formula & symmetry & system & method & remark & result \\
\hline
initially bare GaAs(110), after adsorbing 17.7 O per nm² & - & reaction H2O(g) → O(surface) + H2(g), 1.35 nm² cell & rev-vdW-DF2//r2SCAN+rVV10 & r2SCAN+rVV10 missed its lab check on metals; a rebuilt layer, which a real surface needn't reach & avg. reaction energy, zero to current coverage 0.04 eV \\
monoclinic zirconium oxide & - & complex formed by a lanthanum-for-zirconium substitution and a scandium-for-zirconium substitution, charge -1, spin 1/2, about C1 symmetry, nucleus: Zr with 7 O at 2.06 to 2.23 Å, 3.11 Å from the atom with the most spin & PBEsol on HSE06 geometries & this charge is never the stable one & e²qQ/h (⁹¹Zr) -19.0 MHz; site spin magnetisation (Voronoi-cell integration) -0.004 electrons \\
(001)-oriented polar orthorhombic Hf$_{0.5}$Zr$_{0.5}$O$_2$ film (space group Pca2_1) between two short-circuited RuAl(110) electrodes & - & 8 cation planes thick, ordered alloy, CsCl-type RuAl strained to fit the film, abrupt single-domain model, polarization counted from cubic fluorite, with 1/2 O removed and 1/2 N added for each outermost cation at its top interface, at the top electrode & r2SCAN+rVV10 & this method missed its lab check; includes any change in the interface's bonding & ΔΦ$_B$ for electrons (P away from electrode − P toward electrode) -0.02 eV; effective screening length -0.002 angstrom \\
CHCN/NiAl(100) (Al-terminated) & - & - & rev-vdW-DF2 & this method missed its lab check & ΔE$_f$ (vs. CH$_4$(g), NH$_3$(g), H$_2$(g)) 1.98 eV \\
undercoordinated Si atom (two bonds to O, one to Si, one dangling) near the boundary between SiO$_2$ and the (110) surface of Si$_{0.75}$Ge$_{0.25}$ strained to a Si substrate & - & 1.4 Å into the amorphous SiO2 from interface 1, total charge 0, reaction: Si-F + H2O → Si-OH + HF & HISS + transition-state theory with a kT/h prefactor & one path at one site in one model; an end point may not be fully relaxed; the path dips below its start; the reactants have a lower arrangement; not checked against measurements & base-10 logarithm of the zero-point-corrected forward rate in s⁻¹ at 125 °C 7.5; base-10 logarithm of the zero-point-corrected forward rate in s⁻¹ at 400 °C 9.9 \\
amorphous InGaZnO$_4$ generated with a cooling rate of 270 K/ps & - & O atom (of a hydroxyl; neighbours Zn at 2.06 Å (which has 4 O), In at 2.11 Å (5 O), Zn at 2.26 Å (5 O); H at 0.978 Å; 0.98 Å from the defect) at interstitial H (charge +1; as a hydroxyl; nearest metals Zn at 2.2 Å, Ga at 2.4 Å, Zn at 2.6 Å, Zn at 2.7 Å and In at 2.7 Å) & r2SCAN with half a core hole & such values missed their lab check; a learned potential made the glass & E$_{onset}$(with defect) − E$_{onset}$(without defect) for the same atom's O K-edge absorption 1.55 eV; E$_{centroid}$(with defect) − E$_{centroid}$(without defect) for the same atom's O K-edge absorption 1.07 eV \\
sapphire (aluminium oxide) & - & sodium-for-aluminum substitution, M$_{tot}$ = 3 μ_B at q = +1, M$_{tot}$ = 2 μ_B at q = 0 & HISS & the spin is unsure; such values missed their lab check & Franck–Condon shift d$_{FC}$ in charge state +1, from the geometry of charge state 0 1.48 eV; Huang–Rhys factor in charge state +1, starting from the geometry of charge state 0 21; effective mode energy in charge state +1, one-dimensional +1/0 configuration coordinate 64 meV; Franck–Condon shift d$_{FC}$ in charge state 0, from the geometry of charge state +1 1.62 eV; Huang–Rhys factor in charge state 0, starting from the geometry of charge state +1 22; effective mode energy in charge state 0, one-dimensional +1/0 configuration coordinate 68 meV \\
rutile titania & P4$_2$/mnm & ruthenium-for-titanium substitution, charge +1, spin 3/2, about D2h symmetry, nucleus: Ti with 6 O at 1.90 to 2.00 Å, 3.01 Å from the atom with the most spin, mean of 2 alike & HSE06 & - & site spin magnetisation (Voronoi-cell integration) 0.000 electrons; integrated s spin density inside the atomic PAW sphere 0.003 electrons; p-orbital spin population in the atom's PAW sphere 0.003 electrons; d-orbital spin population in the atom's PAW sphere -0.004 electrons \\
Ga$_2$O$_3$ in the amorphous phase & - & O atom (bonded to 3 Ga; 3.06 Å from the defect) at an O vacancy (charge 0; the missing O was bonded to 3 Ga; nearest metals Ga at 1.6 Å, Ga at 1.8 Å, Ga at 2.1 Å, Ga at 3.1 Å and Ga at 3.3 Å) & r2SCAN & such values missed their lab check; a learned potential made the glass & nuclear quadrupole coupling constant C_Q of ¹⁷O 4.84 MHz; asymmetry parameter η of the electric field gradient tensor 0.60 \\
α-cristobalite SiO2(101) with 4.9 single silanols per nm² & - & band of the Si-O stretch of O bonded to Ga and Si (mixed with the Ga-O stretch of O bonded to Ga and Si; one mode per cell) at the reacting site after the step Ga-O-H* + HfCl4 → Ga-O-HfCl3* + HCl (earlier: GaMe3 binds at O-H and loses Me as CH4, then H2O replaces the grafted group's Me with OH, releasing CH4 (twice)), 1.6 nm² cell & PBEsol & another conformer than in r2SCAN+rVV10; the product may have lower forms & mean bond distance of the stretching bonds 1.601 angstrom \\
rutile-structured TiO$_2$ with 1 zinc substituted for titanium and 2 interstitially incorporated hydrogen per 16 formula units & - & relaxed to zero stress, lowest-energy configuration sampled, SG P1 & PBEsol & not checked against measurements; the rutile cell can't hold a distortion that may lower it & minimum Γ-point optical phonon wavenumber (50-atom cell, without LO/TO splitting) 36 1/cm; highest optical phonon frequency at q = 0 (50-atom cell, no non-analytical correction) 3234 1/cm \\
clean AlN(10-10) & - & reaction CBr4(g) → CBr3* + Br* (dissociative adsorption; CBr3 goes to the Al atom and Br to the N atom) at two bonded surface atoms (bare Al and bare N), 1.23 nm² cell & RPBE//r2SCAN+rVV10 & not checked against measurements & binding energy of the reactant to the surface (negative if bound) -0.30 eV \\
clean (001)-oriented monoclinic HfO$_2$ surface & - & surface Hf atom (bonded to 5 O, and to F of the adsorbate; 0.9 Å below the adsorbate-free surface's top heavy atom) beside intact adsorbed CHF3, areal coverage of 0.95 per square nanometer & PBEsol ΔSCF on r2SCAN+rVV10 geometries & its lab check passed, but had no case like this; the surface is metastable, as it has a lower form; its calibration, in a metal, may not carry over; a bond of the surface opens; less sure for a transition metal in a compound & Hf 4f7/2 binding energy (referenced to the vacuum level of the adsorbate-free surface, calibrated to one measured line) 21.70 eV \\
Me3SiCl/Ru(10$\bar{1}$0) (clean surface) & - & non-dissociative adsorption, θ = 1.09 nm⁻² & r2SCAN+rVV10 & this method missed its lab check; at best metastable, as a reacted form is lower in r2SCAN+rVV10 & ΔE$_{ads}$ (negative means binding) -1.15 eV \\
reaction Ir(C2H4)2(acac)* → Ir(C2H4)(acac)* + C2H4* on Ir(211) precovered with 2.2 Si per nm² & - & 1.82 nm² cell, acac: acetylacetonate & rev-vdW-DF2 & this method missed its lab check on clean surfaces' barriers; only an estimate, as no saddle converged; the clean surface's value is doubtful; it binds differently on the clean surface & ΔΔE_TS (covered − clean, each vs. gas phase) -0.04 eV \\
individual Mg atom on the (0001) surface of Ti & - & unreacted on the surface & r2SCAN+rVV10 & this method missed its lab check; the slab's magnetism may be an artefact & energy required to remove the adatom from the surface to vacuum as a free atom 2.14 eV \\
non-crystalline In–Ga–Zn oxide with [In]:[Ga]:[Zn] = 1:2:1 & - & O atom (bonded to 2 In and 1 Ga; 3.62 Å from the defect) at interstitial H (charge -1; as a hydroxyl; nearest metals Ga at 2.4 Å, Ga at 2.5 Å, In at 3.1 Å, Ga at 3.3 Å and Ga at 3.3 Å) & HSE06 on r2SCAN geometries & such values missed their lab check; a learned potential made the glass; metals trap two of the electrons, and in HSE06 such forms are almost never as stable as charge +1; includes a lasting rearrangement of the glass & nuclear quadrupole coupling constant C_Q of ¹⁷O 4.73 MHz \\
GaAlAs$_2$ (space group P-4m2) in which Zn replaces 3.12% of the Al atoms (3.4×10²⁰ cm⁻³) & - & ordered alloy, periodic dopants in charge state q = 0, undoped lattice parameters from r2SCAN, w/o SOC & r2SCAN & the same calculation in HSE06 missed its lab check & theoretical ΔE$_g$ (undoped host, same hole density, jellium background) 0.007 eV; blue shift of the absorption edge of the undoped host at the same hole concentration in jellium 0.173 eV; m*$_{opt}$ (undoped host + jellium, same hole concentration) 0.469 m_e; unscreened plasma frequency ħω_p (undoped host, same hole density, compensating jellium) 1.00 eV \\
MoO2Br adsorbed on Mo(110) precovered with 10.7 O per nm² & - & 1.12 nm² cell & RPBE//rev-vdW-DF2 & the same calculation in rev-vdW-DF2 missed its lab check on clean surfaces; the layer rearranges into a higher form than its reference, and a lower one may exist; an adsorbed state may be short-lived; the layer has a lower arrangement that the search missed & ΔE$_{ads}$ relative to the clean surface (positive = weaker adsorption) 1.85 eV \\
aqueous conversion of [Mn(SO4)(OH)(H2O)4]⁻ (distorted octahedral, sextet, ligand bound by 1 sulfuryl O) to [Mn(SO4)(OH)(H2O)2]⁻ (tetrahedral, sextet, ligand bound by 1 sulfuryl O) & - & balanced by liquid water; ligand, in any protonation state: sulfate & PBE0-D3(BJ)/SMD//B3LYP-D4 with no outer waters & not checked against measurements & standard free energy change ΔG° at 25 °C -5.8 kJ mol⁻¹ \\
gas-phase dissociative electron attachment e⁻ + Ti(MeCp)H3 → Ti(MeCp)H2⁻ + H & - & - & r2SCAN-D4//ωB97X-D3(BJ) & not checked against measurements & thermochemical threshold E$_{th}$(0 K) 1.57 eV \\
O vacancy near the Al$_2$O$_3$/Ga-terminated GaSb(001) interface & - & 0.2 Å into the amorphous Al2O3 from interface 1, the upper cation-terminated (001) face of GaSb against Al2O3, total charge +1, reaction: H in the O vacancy → the vacancy + H on a nearby anion & r2SCAN & one path at one site in one model; the products have a lower arrangement; only H's modes are counted; not checked against measurements & ZPE correction to E$_a$,fwd with ordinary hydrogen (protium) -0.036 eV; zero-point correction to the forward migration or reaction barrier for ²H -0.026 eV; ΔZPE‡_rev (H) -0.179 eV; zero-point vibrational energy correction to the reverse activation barrier, deuterium isotope -0.126 eV; zero-point energy correction to the reaction energy, with hydrogen 0.142 eV; zero-point energy correction to the reaction energy, with deuterium 0.101 eV \\
adsorbate-free Rh(111) & - & band of the C-H stretch of CH bonded to two C and Ru (5 modes per cell) at the reacting site after the step RuCp2 → Ru(C5H5)* + C5H5*, lateral cell size 1.0 nm² & rev-vdW-DF2 & the product may have lower forms & mean bond distance of the stretching bonds 1.089 angstrom \\
Al$_2$SiO$_5$/GaN(0001) interface with a nearby oxygen vacancy & - & depth 1.1 Å in a-Al$_2$SiO$_5$ from interface 2 (N-face GaN (000$\bar{1}$) against Al$_2$SiO$_5$), site coordinated by 2 Al and 1 Si & HISS & one site in one model; shallow levels aren't counted; a lower structure may be missing & stable charge state q at E$_F$ = E$_V$ (GaN) 2 e; lowest-energy charge state with the Fermi level at the GaN CBM 0.00 e \\